First-principles data

Q: What does r2SCAN on r2SCAN+rVV10 geometries give for the reaction Si-CH3 + H2O → Si-OH + CH4 of one molecule with one Si-CH3 bond in organosilicate glass (SiCOH) in porous form (methyl:Si = 2:3, cell formula Si27C18O45H54) (at one 1.84 Å bond picked as typical, with the attacked Si bonded to 3 O and 1 C, and the leaving C to 3 H and 1 Si at angles of 110°, 111° and 111° to the bond) (remark: not checked against measurements; the glass is a bond-switching model)?
A: The encounter complex energy relative to the infinitely separated molecule and glass is -0.35 eV.